{"formula": "Al4GaAs5 (11-20)", "sg": "R3m, No. 160", "case": "6.1 Å film", "xc": "PBE", "calculated E_g [eV]": 0.34}
{"formula": "cubic CsO4Cl", "xc": "PBE0@PBE", "remark": "doubtful: the cell's symmetry or starting geometry may have kept it from a lower structure", "calculated smallest valence-to-conduction band gap at the same k-point [eV]": 7.986}
{"formula": "TiTa2VO8", "sg": "P2/m", "xc": "PBEsol", "heat of formation [eV per atom]": -2.82}
{"formula": "aluminum phosphide", "case": "(110)-oriented slab, about 12 Å thick", "xc": "PBE", "VBM depth below vacuum [eV]": 5.73}